Task: estimate the r2SCAN meta-GGA result for an orthorhombic Ca1 Pt1 Zn2(010) slab [Pnma].
Answer: γ_surf 1.01 J/m^2

Q: What does r2SCAN+rVV10 give for Sn3Se [Pmm2]?
A: The volume is 27.3 Å3/atom.

Q: What does r2SCAN+rVV10 give for monoclinic Ag2 Ge1 S1 Te3 Zn1 [Cm]?
A: The shear modulus G is 16 GPa and the E-modulus is 43 GPa.

Q: What does r2SCAN meta-GGA give for an orthorhombic Cr1 Hf1 Si1(210) slab [Pnma] (remark: on (210), next to Cr and Hf)?
A: The r2SCAN dissociative adsorption energy of NH3 (adjacent fragments) is -1.69 eV.

Q: What does r2SCAN+rVV10 give for monoclinic Au3 Hg1 Sr2 [Cm]?
A: The net magnetic moment μ is 0.00 Bohr magnetons per atom.

Task: estimate the r2SCAN+rVV10 result for hexagonal Er3 Ga1 Ni1 S7 [P6_3].
Answer: volume 19.6 Å3/atom

Q: What does HSE06 hybrid DFT give for hexagonal Al4 C4 Sn1 [P6_3mc]?
A: The volume is 12.4 Å3/atom.

Q: What does r2SCAN meta-GGA give for the (010) surface of Hf7IrO16 [P1]?
A: The γ_surf is 1.32 J/m^2.